rock-salt LiBr (space group Fm-3m) by diffusion Monte Carlo on cohesion (with LDA's fixed nodes, against r2SCAN) → DMC correction to the cohesive energy 0.14 eV per atom
Fe2O5P (space group I4_1md) by a study of an altermagnet's splitting in HSE06 (with r2SCAN+U's k-mesh correction) (remark: from a coarse k-mesh) → average altermagnetic spin splitting (HSE06) 0.296 eV
CeYPaO6 (space group Imm2) by r²SCAN → fully quasi-harmonic mean linear thermal expansivity at room temperature computed with r2SCAN 10.1 10⁻⁶/K, fraction of the positive contribution to thermal expansion canceled by modes with negative Grüneisen parameters at room temperature (r2SCAN) 0.00 %
RuFeLa6 (space group P2_1/m) by r²SCAN → ρ_calc 6.67 g/cm^3, E_compound − E_competing phases 103 meV atom⁻¹, cohesive energy of the solid 4.37 eV per atom, DOS at E_F 0.86 per eV per atom